CoLa2Si3 (20-21) (space group No. 191), CoSi3 termination above 4 La / r2SCAN meta-GGA / work function 3.42 eV
AlRhFeTi (100) (space group No. 216), FeRh termination above TiAl / r2SCAN meta-GGA / work function 3.96 eV